Calculated properties

## Si$_4$O$_5$N$_2$ glass, reaction Si-N + H2 → Si-H + H-N of one molecule with one Si-N bond, at one 1.8 Å bond picked for a low transition state, with the attacked Si bonded to 3 N and 1 O, and the leaving N to 3 Si at angles of 88° and 129° to the bond, in the product
r2SCAN+rVV10 results
remark: a learned potential made the glass
net atomic charge on the attacked Si (Bader): 3.04 e
QTAIM charge of the leaving N atom: -1.98 e
Bader charge on the attacking H atom of the molecule: -0.69 e
AIM charge on the hydrogen atom being transferred: 0.44 e

## non-crystalline SiO$_2$ with 1 mol of OH per 6 mol of Si (simulation cell Si$_{36}$O$_{75}$H$_6$), reaction Si-OH + HBr → Si-Br + H2O of one molecule with one Si-OH bond, at one 1.61 Å bond picked for a low transition state, with the attacked Si bonded to 4 O, and the leaving O to 1 H and 1 Si at an angle of 125° to the bond, before the molecule comes
r2SCAN+rVV10 results
remark: the glass is a bond-switching model
net atomic charge on the attacked Si (Bader): 3.27 e
QTAIM charge of the leaving O atom: -1.47 e

## amorphous organosilica (SiCOH) with a quarter of its siloxane linkages replaced by Si-CH$_2$-Si (represented by Si$_{32}$C$_{16}$O$_{48}$H$_{32}$), reaction Si-C + HBr → Si-Br + H-C of one molecule with one Si-C bond, activated complex formed at one 1.85 Å bond taken as typical, where the attacked silicon bonds to 2 O and 2 C and the departing carbon to 2 H and 2 Si, making angles of 110°, 110° and 111° with the bond
r2SCAN+rVV10 results
remark: the glass is a bond-switching model
net atomic charge on the attacked Si (Bader): 2.92 e
QTAIM charge of the leaving C atom: -0.88 e
Bader charge on the Br atom of the molecule: -0.66 e
AIM charge on the hydrogen atom being transferred: -0.08 e

## a-SiOC (9 at.% C, H-free, Si$_{42}$C$_{10}$O$_{64}$ supercell), reaction Si-C + H2S → Si-SH + H-C of one molecule with one Si-C bond, at one 1.97 Å bond picked for a low product, with the attacked Si bonded to 3 O and 1 C, and the leaving C to 4 Si at angles of 100°, 110° and 111° to the bond, in the product
r2SCAN+rVV10 results
remark: the glass is a bond-switching model
net atomic charge on the attacked Si (Bader): 3.13 e
QTAIM charge of the leaving C atom: -2.16 e
Bader charge on the S atom of the molecule: -0.66 e
AIM charge on the hydrogen atom being transferred: 0.06 e

## amorphous Si$_{28}$B$_6$P$_4$O$_{75}$ (BPSG, 3 B : 2 P : 14 Si), reaction Si-O + HBr → Si-Br + H-O of one molecule with one Si-O bond, single typical site, bond length 1.63 Å, target Si coordination: 4 O, leaving O coordination: 2 Si, bond angle at O: 141°, molecule alongside but not yet reacted
r2SCAN+rVV10 results
remark: the glass is a bond-switching model
net atomic charge on the attacked Si (Bader): 3.28 e
QTAIM charge of the leaving O atom: -1.64 e
Bader charge on the Br atom of the molecule: -0.20 e
AIM charge on the hydrogen atom being transferred: 0.21 e

## p-OSG (SiCOH) with 2 CH3 per 3 Si (cell composition Si$_{27}$C$_{18}$O$_{45}$H$_{54}$), reaction Si-CH3 + CH3OH → Si-OCH3 + CH4 of one molecule with one Si-CH3 bond, in the product state for a single 1.84 Å bond selected for its low transition-state energy, attacked Si coordinated by 3 O and 1 C, leaving C by 3 H and 1 Si at 110°, 111° and 111° to that bond
r2SCAN+rVV10 results
remark: the glass is a bond-switching model
net atomic charge on the attacked Si (Bader): 3.26 e
Bader charge on the O atom of the molecule: -1.40 e

## hydrogenated amorphous silicon carbide (SiC:H) with 42% H (modelled as Si40C44H60), reaction Si-CH3 + CH3OH → Si-OCH3 + CH4 of one molecule with one Si-CH3 bond, at one 1.85 Å bond picked for a low transition state, with the attacked Si bonded to 4 C, and the leaving C to 3 H and 1 Si at angles of 105°, 111° and 116° to the bond, at the transition state
r2SCAN+rVV10 results
remark: the glass is a bond-switching model
net atomic charge on the attacked Si (Bader): 2.81 e
QTAIM charge of the leaving C atom: -0.64 e
Bader charge on the O atom of the molecule: -1.31 e
AIM charge on the hydrogen atom being transferred: 0.50 e

## amorphous SiOCN with 11% H (modelled as Si40O40N18C10H14), reaction Si-O + HBr → Si-Br + H-O of one molecule with one Si-O bond, at one 1.67 Å bond picked for a low product, with the attacked Si bonded to 3 O and 1 C, and the leaving O to 2 Si at an angle of 153° to the bond, in the product
r2SCAN+rVV10 results
remark: the glass is a bond-switching model
net atomic charge on the attacked Si (Bader): 2.98 e
QTAIM charge of the leaving O atom: -1.46 e
Bader charge on the Br atom of the molecule: -0.68 e
AIM charge on the hydrogen atom being transferred: 0.63 e

## Hf$_2$Si$_2$O$_5$N$_2$ glass, reaction Si-O + HBr → Si-Br + H-O of one molecule with one Si-O bond, at one 1.6 Å bond picked for a low transition state and for a low product, with the attacked Si bonded to 3 O and 1 N, and the leaving O to 1 Si and 1 Hf at an angle of 137° to the bond, at the transition state
r2SCAN+rVV10 results
remark: a learned potential made the glass; the highest of 2 saddles; the attacked bond doesn't fully break
net atomic charge on the attacked Si (Bader): 3.13 e
QTAIM charge of the leaving O atom: -1.48 e
Bader charge on the Br atom of the molecule: -0.64 e
AIM charge on the hydrogen atom being transferred: 0.63 e

## hydrogenated amorphous silicon (a-Si:H) containing 10% hydrogen (H$_{12}$Si$_{108}$ supercell), reaction Si-H + HCl → Si-Cl + H2 of one molecule with one Si-H bond, at one 1.49 Å bond picked for a low transition state, with the attacked Si bonded to H at 1.49, Si at 2.34, Si at 2.36 and Si at 2.37 Å, and the leaving H to 1 Si, with the molecule beside it, before it reacts
r2SCAN+rVV10 results
remark: a learned potential made the glass
net atomic charge on the attacked Si (Bader): 0.62 e
QTAIM charge of the leaving H atom: -0.64 e
Bader charge on the Cl atom of the molecule: -0.39 e
AIM charge on the hydrogen atom being transferred: 0.33 e

## amorphous Zn2SiO4, reaction Si-O + H2 → Si-H + H-O of one molecule with one Si-O bond, at one 1.65 Å bond picked for a low product, with the attacked Si bonded to 4 O, and the leaving O to 1 Si and 2 Zn at angles of 91° and 111° to the bond, with the molecule beside it, before it reacts
r2SCAN+rVV10 results
remark: a learned potential made the glass
net atomic charge on the attacked Si (Bader): 3.22 e
QTAIM charge of the leaving O atom: -1.46 e
Bader charge on the attacking H atom of the molecule: -0.03 e
AIM charge on the hydrogen atom being transferred: 0.03 e

## amorphous SiO_x network with stoichiometry x = 1.75 (represented by Si$_{40}$O$_{70}$), reaction Si-Si + H2 → Si-H + H-Si of one molecule with one Si-Si bond, at one 2.33 Å bond picked for a low transition state and as typical, with the attacked Si bonded to 3 O and 1 Si, and the leaving Si to 2 O and 2 Si at angles of 103°, 113° and 114° to the bond, in the product
r2SCAN+rVV10 results
remark: the glass is a bond-switching model
net atomic charge on the attacked Si (Bader): 3.12 e
QTAIM charge of the leaving Si atom: 2.49 e
Bader charge on the attacking H atom of the molecule: -0.69 e
AIM charge on the hydrogen atom being transferred: -0.66 e

## ZrSiO$_4$ glass, reaction Si-O + NH3 → Si-NH2 + H-O of one molecule with one Si-O bond, single typical site, bond length 1.64 Å, target Si coordination: 4 O, leaving O coordination: 2 Si, bond angle at O: 120°, molecule alongside but not yet reacted
r2SCAN+rVV10 results
remark: a learned potential made the glass; other bonds change too
net atomic charge on the attacked Si (Bader): 3.24 e
QTAIM charge of the leaving O atom: -1.62 e
Bader charge on the N atom of the molecule: -1.27 e
AIM charge on the hydrogen atom being transferred: 0.45 e